DFT results

hexagonal Cu5In (P-62m), (10-10)-oriented surface, 15.9 Å film by HISS -> calculated band gap 0.00 eV
MgHgS2, (010) film, about 9 Å thick (on the ordered crystal's own axes) by HISS+SOC -> calculated band gap 2.73 eV
monoclinic MoTa3 (P21/m), (100)-oriented surface, 10.6 Å film by rev-vdW-DF2 -> calculated band gap 0.00 eV
monoclinic CrNbTe5 (P21/m) by HSE06 -> calculated band gap 0.00 eV
Sc4Pt2Ag (R-3m), (10-11) surface, 3.9 Å film by r²SCAN -> calculated band gap 0.00 eV
tetragonal AlCu2Pt (I-4m2), (100)-oriented surface, 5.6 Å film by HISS -> calculated band gap 0.00 eV
tetragonal CaHfIr2Zr (I-4m2) by LDA -> calculated band gap 0.00 eV
CdTe (I4/m) by HSE06 -> calculated band gap 1.66 eV; vs experimental value: CdTe (F-43m): band gap 1.45 eV (298 K)